crystal; symmetry; theory; result
Ca1 Cu2 Hf1; P4/mmm, No. 123; AM05; "density of states within about 0.2 eV of the Fermi level 0.799 states/eV per atom; mean Fermi velocity 3.166 10⁵ m/s"
Hf1 N3 Na1 Zr1; C2/m, No. 12; GGA-PBEsol; bulk modulus 141 GPa